{"compound": "rutile tin dioxide", "system": "temperature: 300, grain: 20", "method": "Boltzmann equation in r2SCAN", "average lattice thermal conductivity at room temperature from the Boltzmann transport equation with r2SCAN [W/(m·K)]": 46.12, "lowest principal lattice thermal conductivity at room temperature from the phonon Boltzmann equation with r2SCAN force constants [W/(m·K)]": 39.24, "ratio of largest to smallest principal lattice thermal conductivity at room temperature from the phonon Boltzmann equation at the r²SCAN level": 1.53, "average phonon broadening relative to mode frequency at room temperature from the BTE with the r2SCAN functional [%]": 0.67, "relative coherence contribution to the lattice thermal conductivity at room temperature (BTE, r2SCAN) [%]": 0.33, "direction-averaged κL (r2SCAN, 300 K, 20 nm grains) [W/(m·K)]": 12.1, "measured": "thermal conductivity = 30.3 W/(m K) (ceramic, 311 K, 98% SnO2, bulk density 6.62 g/cm3)"}
{"compound": "barium nickelate", "space_group": "P6₃cm", "system": "temperature: 300", "method": "Boltzmann equation in r2SCAN", "average lattice thermal conductivity at room temperature from the Boltzmann transport equation with r2SCAN [W/(m·K)]": 14.67, "lattice thermal conductivity along the least conductive direction at room temperature (r2SCAN) [W/(m·K)]": 2.64, "ratio of the largest to the smallest principal lattice thermal conductivity at room temperature calculated with r2SCAN": 14.7, "mean relative phonon linewidth at room temperature (r2SCAN) [%]": 1.5, "relative coherence contribution to the lattice thermal conductivity at room temperature (BTE, r2SCAN) [%]": 5.89}
{"compound": "Ca₄Ti₂Ta₃N₉", "space_group": "P2/m", "method": "PBEsol", "bulk modulus [GPa]": 215}
{"compound": "TiNb2B4", "space_group": "Immm", "method": "r2SCAN", "E_f [eV atom⁻¹]": -0.95}
{"compound": "GaRh3O6", "space_group": "Pc", "system": "temperature: 900, bands: hse06, carriers: electrons, doping: 19", "method": "phonons at Γ and the response to a field (r2SCAN)", "ε_static as supplied to AMSET": 14.2, "effective PO phonon energy ħω_PO [meV]": 54}
{"compound": "ZnSi2PN5", "space_group": "P21", "method": "r2SCAN", "a-axis lattice thermal conductivity at room temperature (r2SCAN, phonon BTE) [W/(m·K)]": 14.07, "κph(300 K) parallel to b from the Peierls–Boltzmann equation at the r²SCAN level [W/(m·K)]": 20.65, "κL along c at room temperature (r2SCAN-BTE) [W/(m·K)]": 18.40, "phonon MFP at 50% of cumulative κL at room temperature from the Boltzmann transport equation with r2SCAN [nm]": 198.4, "r2SCAN-BTE orientationally averaged lattice thermal conductivity at room temperature in the isotopically pure limit [W/(m·K)]": 18.33, "r2SCAN BTE 4ph share of heat-carrying phonon scattering at room temperature [%]": 6.6}
{"compound": "RaAg2GeS4", "space_group": "I222", "method": "r2SCAN", "volume per atom [A^3/atom]": 24.9}
{"compound": "BaPt2As", "space_group": "I41/amd", "method": "r2SCAN+rVV10", "volume per atom [A^3/atom]": 27.4}
{"compound": "YTaN2", "space_group": "P63/mmc", "method": "r2SCAN", "bulk modulus [GPa]": 260}
{"compound": "Mn2FeO3", "space_group": "I-4m2", "system": "temperature: 300", "method": "PET-OMat, anharmonic (SCPH), on a structure that the potential relaxed and DFT didn't", "anharmonicity score at room temperature for classical nuclei from SCPH with an ML potential": 0.39}
{"compound": "GeS", "space_group": "Cmcm", "method": "HSE06, on the structure from rev-vdW-DF2, of the electrons alone, at long wavelengths", "birefringence Δn calculated with HSE06": 1.485, "refractive index n (HSE06)": 4.123, "measured": "GeS (Pnma): refractive index = 3.48 (at 589 nm)"}
{"compound": "BaAg8", "space_group": "Cmmm", "system": "(151) surface", "method": "r2SCAN", "γ_surf [J/m2]": 0.66}
{"compound": "Cs₂RbH₃", "space_group": "P3̄m1", "system": "element: H", "method": "r2SCAN, harmonic", "single-axis r.m.s. atomic displacement √⟨u²⟩ of H at T = 298 K (r2SCAN meta-GGA) [Å]": 0.232}
{"compound": "Cs₂Cd₃Te₄", "space_group": "Ibam", "method": "r2SCAN", "D_calc [g/cm3]": 5.21, "decomposition energy (negative if stable) [meV per atom]": -26, "cohesion energy [eV atom⁻¹]": 2.41, "measured": "Cs2Cd3Te4 (phase not stated): density = 5.54 g/cm³"}
{"compound": "Y₃MnNi₈", "space_group": "R3m", "system": "(0001) surface", "method": "r2SCAN", "γ_surf [J/m2]": 1.63}
{"compound": "RbTeO₃", "space_group": "C2/c", "method": "r2SCAN", "magnetization M [Bohr magnetons per atom]": 0.00}
{"compound": "Pt2VO6", "space_group": "C2/m", "system": "temperature: 300, grain: 50", "method": "r2SCAN+U", "relative weight of four-phonon processes in the scattering of heat-conducting phonons at room temperature (r2SCAN+U Boltzmann transport) [%]": 11.5, "thermal-conductivity-weighted median phonon mean free path Λ50 at room temperature (Boltzmann transport, r2SCAN with Hubbard U) [nm]": 217.4, "κL/κL,bulk for 50 nm grains at room temperature (r2SCAN+U) [%]": 36}
{"compound": "TiWRe₂", "space_group": "Fm3̄m", "system": "(221) surface", "method": "r2SCAN", "γ_surf [J/m2]": 3.67}
{"compound": "tungsten trioxide", "space_group": "P2₁/c", "method": "r2SCAN+U", "E_f [eV atom⁻¹]": -2.20, "measured": "WO3 (monoclinic, P21/c): formation enthalpy = -842.7 kJ/mol (298 K)"}
{"compound": "YZnO₂F", "space_group": "R3m", "method": "r2SCAN", "elastic shear modulus [GPa]": 51, "Young's modulus (Y) [GPa]": 135}
{"compound": "Na₈CaPd", "space_group": "Cmcm", "method": "revTPSS", "E_f [eV atom⁻¹]": -0.09}
{"compound": "Rb₂NaBiF₆", "space_group": "P2₁/c", "system": "compare: mixture", "method": "LDA against the same mixture relaxed again", "LDA decomposition energy (compound minus competing-phase mixture) [meV per atom]": 24}
{"compound": "Ba3ReN3", "space_group": "P63/m", "method": "r2SCAN", "D_calc [g/cm3]": 6.37, "decomposition energy (negative if stable) [meV per atom]": 12, "cohesion energy [eV atom⁻¹]": 4.81, "DOS at EF [per eV per atom]": 0.59}
{"compound": "In₆Ga", "space_group": "P2₁/c", "method": "r2SCAN", "bulk modulus [GPa]": 42}